- CuPbF$_{6}$ (P$\bar{3}$1c): r²SCAN net magnetization 0.1 Bohr magnetons per atom
- Pt$_{3}$Co$_{4}$Ge$_{4}$ (P3m1): r²SCAN net magnetization 0.4 Bohr magnetons per atom